DFT results

a-Al–Mg–O (28.6 at.% Al, 14.3 at.% Mg and 57.1 at.% O), C_i; hybrid DFT (HSE06) (remark: this method missed its lab check; a learned potential made the glass; often inside a band); trap level σ over sites (vertical transition 0 → -1, energies from E_v) 0.38 eV; trap level σ over sites (vertical transition -1 → -2, energies from E_v) 0.21 eV
a-La–O (40 at.% La and 60 at.% O), Mn_La, site-to-site average; DFT (r2SCAN) (remark: the same calculation in HSE06 failed its lab check; a learned potential made the glass); E(+/2+) - E_VBM 0.50 eV; E(0/+) - E_VBM 1.27 eV; E(-/0) - E_VBM 2.26 eV; E(0/2+) - E_VBM 0.89 eV
a-Al0.55Si0.26B0.19O1.63; r²SCAN+rVV10 (remark: a learned potential made the glass); constant-volume specific heat (harmonic approximation, 100 K) 0.254 kJ/(kg K); constant-volume specific heat (harmonic approximation, 150 K) 0.420 kJ/(kg K); constant-volume specific heat (harmonic approximation, 200 K) 0.564 kJ/(kg K); constant-volume specific heat (harmonic approximation, 250 K) 0.686 kJ/(kg K); constant-volume specific heat (harmonic approximation, 300 K) 0.786 kJ/(kg K); constant-volume specific heat (harmonic approximation, 400 K) 0.934 kJ/(kg K)
a-Ga15Sb17S68; a learned potential; mass density 3.455 g/cc; total atom concentration 39.289 atoms/nm³